[r2SCAN meta-GGA] TiBi2 (space group Fddd): mean Bader atomic volume of titanium = 13.1 Å^3, mean Bader atomic volume of bismuth = 29.9 Å^3
[r2SCAN meta-GGA] Nd2O2(O2) (space group C2/m): mean Bader atomic volume of neodymium = 16.5 Å^3, mean Bader atomic volume of oxygen = 13.6 Å^3
[r2SCAN meta-GGA] GdPdSb2 (space group P4/nmm): mean Bader atomic volume of gadolinium = 18.4 Å^3, mean Bader atomic volume of palladium = 19.4 Å^3, mean Bader atomic volume of antimony = 28.9 Å^3
[r2SCAN+rVV10] CsHo2Ag3Te5 (space group Cmcm): mean Bader atomic volume of cesium = 36.7 Å^3, mean Bader atomic volume of silver = 22.9 Å^3, mean Bader atomic volume of holmium = 17.4 Å^3, mean Bader atomic volume of tellurium = 39.4 Å^3
[r2SCAN meta-GGA] Hf6Si2B (space group P-62m): mean Bader atomic volume of hafnium = 16.4 Å^3, mean Bader atomic volume of silicon = 23.2 Å^3, mean Bader atomic volume of boron = 16.0 Å^3
[r2SCAN meta-GGA] Heusler Ni2HfGa: mean Bader atomic volume of nickel = 14.0 Å^3, mean Bader atomic volume of hafnium = 12.7 Å^3, mean Bader atomic volume of gallium = 14.1 Å^3
[r2SCAN+rVV10] defect stannite cadmium indium telluride: mean Bader atomic volume of cadmium = 24.5 Å^3, mean Bader atomic volume of indium = 24.5 Å^3, mean Bader atomic volume of tellurium = 43.1 Å^3
[r2SCAN meta-GGA] MgAu3In (space group Cm): mean Bader atomic volume of magnesium = 5.7 Å^3, mean Bader atomic volume of gold = 22.8 Å^3, mean Bader atomic volume of indium = 17.8 Å^3